{"compound": "transition state of the gas-phase protolysis WH2Cp2 + PH3 → WH2(PH2)Cp + CpH", "system": "step 2 of 2 on the singlet surface", "method": "ωB97X-D3(BJ)", "magnitude of ν_imag [cm⁻¹]": 657, "d(W–H) of the additional bond between the reactants [Å]": 1.76, "Mayer bond order of the additional W–H bond between the two reactants": 0.64, "Hirshfeld charge of the first reactant fragment [e]": 0.21}
{"compound": "transition state of the gas-phase ligand exchange Co(Me-amd)2 + SiH2Cl2 → Co(Me-amd)Cl + SiH2ClN(C(CH3)(NCH3))(CH3)", "system": "quartet path, step 2 of 2; Me-amd: N,N'-dimethylacetamidinate", "method": "ωB97X-D3(BJ)", "magnitude of ν_imag [cm⁻¹]": 93, "d(Co–Si) of the additional bond between the reactants [Å]": 2.81, "Mayer bond order of the additional Co–Si bond between the two reactants": 0.14, "d(Co–H) of the additional bond between the reactants [Å]": 2.04, "Mayer bond order of the additional Co–H bond between the two reactants": 0.15, "Hirshfeld charge of the first reactant fragment [e]": 0.21}